Calculations on the band of the skeletal bend at CH bonded to two C and Hf (the lower in wavenumber of 2 such; 2 modes per cell) at the reacting site before the step O-Hf(C5H5)(OH)2* + H2O → O-Hf(OH)3* + CpH (earlier: HfCp(NMe2)3 binds at O-H and loses NMe2 as HNMe2, then H2O replaces the grafted group's NMe2 with OH, releasing HNMe2 (twice)) on Q³ α-cristobalite SiO2(101) surface (4.9 SiOH nm⁻²) (1.6 nm² surface cell) with r²SCAN+rVV10 yield a portion of the band attributable to the stated motion of 78 %.
With r²SCAN+rVV10, we obtain for the band of the scissor of GeH2 bonded to two Ge (mixed with the scissor of GeH2 bonded to Ge; one mode per cell) at the reacting site after the step Ge2H6(g) → Ge2H5* + H* (at neighbouring atoms of two dimers in one row (bare Si and bare Ge)) on bare Si(001)-2×1 (2.4 nm² surface cell) (remark: the product may have lower forms) a portion of the band attributable to the stated motion of 69 %.
Calculations on the band of the bend of NH bonded to Al and Hf (mixed with the Al-N stretch of NH2 bonded to Al; the lower in wavenumber of 2 such; one mode per cell) at the reacting site after the step N-H* + HfCl4 → N-HfCl3* + HCl on AlN(10-10) surface with each top-layer Al capped by one NH2 and each top-layer N by one H (0.9 nm² surface cell) with r²SCAN+rVV10 (remark: noisy force constants; the product may have lower forms) yield a portion of the band attributable to the stated motion of 46 %.
Calculations on the band of the symmetric Si-Cl stretch of Cl bonded to Si (mixed with the skeletal bend at Si bonded to C, two Cl and N; one mode per cell) at the reacting site after the step N-H* + Si(nPr)Cl3 → N-Si(nPr)Cl2* + HCl on β-Si3N4(0001) with 6.0 NH2 and 6.0 NH per nm² (1.5 nm² cell) with r²SCAN+rVV10 (remark: the product may have lower forms; less sure, as it couples to atoms that were held) yield a portion of the band attributable to the stated motion of 54 %.
With r²SCAN+rVV10, we obtain for the band of the up-and-down vibration of H bonded to three Mo (mixed with the in-plane vibration of H bonded to three Mo; the lower in wavenumber of 2 such; one mode per cell) at the reacting site after the step SiH3* → SiH2* + H* (earlier: SiH4 dissociates at its bond to H) on bare Mo(110) surface (1.1 nm² surface cell) (remark: the product may have lower forms) a portion of the band attributable to the stated motion of 78 %.
With r²SCAN+rVV10, we obtain for the band of the bend of CH bonded to two C and Pt (the 2nd highest in wavenumber of 5 such; one mode per cell) at the reacting site after the step Pt(MeCp)Me3 → C9H15Pt* + H* (Pt(MeCp)Me3 dissociates at a C-H bond of the ring's methyl) on Ru(0001)-(2×2)-O (hcp hollow, 1/4 ML) (1.0 nm² surface cell) (remark: the product may have lower forms) a portion of the band attributable to the stated motion of 58 %.
With r²SCAN+rVV10, we obtain for the band of the bend of OH bonded to two Al (mixed with the Al-O stretch of OH bonded to two Al; the 3rd highest in wavenumber of 3 such; one mode per cell) at the reacting site after the step Ru(chd)(CO)3 → Ru(chd)(CO)2* + CO (chd = 1,3-cyclohexadiene) on α-Al2O3(0001) (hydroxylated, bridging OH: 15.3 nm⁻²) (1.4 nm² surface cell) (remark: the product may have lower forms; less sure, as it couples to atoms that were held) a portion of the band attributable to the stated motion of 41 %.
Calculations on the band of the wag of SiH2 bonded to two O (one mode per cell) at the reacting site after the step O-SiH2(NHtBu)* + H2O → O-SiH2(OH)* + tBuNH2 (earlier: SiH2(NHtBu)2 binds at O-H and loses NHtBu as tBuNH2) on amorphous InGaZnO4 surface model (OH coverage = 6.9 nm⁻²) (1.2 nm² surface cell) with r²SCAN+rVV10 (remark: one small patch, and a learned potential made the glass; the product may have lower forms) yield a portion of the band attributable to the stated motion of 65 %.
Calculations on the band of the wag of CH2 bonded to C and Ir (mixed with the rock of CH3 bonded to C; 2 modes per cell) at the reacting site after the step ZnEt* → Zn* + Et* (earlier: ZnEt2 dissociates at its bond to Et) on bare Ir(111) (1.0 nm² cell) with r²SCAN+rVV10 (remark: noisy force constants; the product may have lower forms) yield a portion of the band attributable to the stated motion of 60 %.
Calculations on the band of the skeletal bend at C bonded to Al and O (mixed with the skeletal bend at Al bonded to 9 Al and C; motion of the slab's own bonds; one mode per cell) at the reacting site after the step Mo(CO)6 → Mo(CO)5* + CO* on bare Al(111) surface (1.1 nm² surface cell) with r²SCAN+rVV10 (remark: the product may have lower forms) yield a portion of the band attributable to the stated motion of 61 %.
With r²SCAN+rVV10, we obtain for the band of the torsion of CH3 bonded to C (mixed with the motion of the slab's own bonds; one mode per cell) at the reacting site after the step Si-H* + Hf(NEtMe)4 → Si-Hf(NEtMe)3* + HNEtMe on Si0.5Ge0.5(100)-(2×1), with one H on each dimer atom (1.2 nm² cell) (remark: one random arrangement of the alloy; the product may have lower forms; less sure, as it couples to atoms that were held) a portion of the band attributable to the stated motion of 33 %.
With r²SCAN+rVV10, we obtain for the band of the wag of H bonded to Hf and Si (mixed with the bend of SiH bonded to Hf and two O; bend of OH bonded to two Hf; the higher in wavenumber of 2 such; one mode per cell) at the reacting site after the step O-H* + SiH3(NSi2H6) → O-SiH3* + disilazane on hydroxylated m-HfO2(-111) with 2.3 terminal and 2.3 bridging OH groups per nm² (1.3 nm² surface cell) (remark: the product may have lower forms) a portion of the band attributable to the stated motion of 42 %.